Simulation summary

[ωB97M-V/SMD//B3LYP-D4 with no outer waters] [Ce(C7H5O2)(H2O)7]²⁺(aq), capped square antiprismatic, doublet, ligand bound by 2 carboxyl O; ligand, in any protonation state: benzoate: Ce partial atomic charge (IAO) = 1.47 e, intrinsic atomic orbital charge on the benzoate ligand = -0.59 e, average IAO charge per water ligand = 0.16 e, highest IAO charge on any H atom = 0.429 e, Ce spin population = 1.01
[ωB97M-V/SMD//B3LYP-D4 with no outer waters] [Ce(H3SiO4)(OH)(H2O)6]²⁺(aq), square antiprismatic, singlet, ligand bound by 1 O, protonated at O ×3; ligand, in any protonation state: silicate: Ce partial atomic charge (IAO) = 1.41 e, IAO-derived net charge of bound H3SiO4 = -0.29 e, IAO charge on the hydroxide ligand = -0.22 e, average IAO charge per water ligand = 0.18 e, highest IAO charge on any H atom = 0.434 e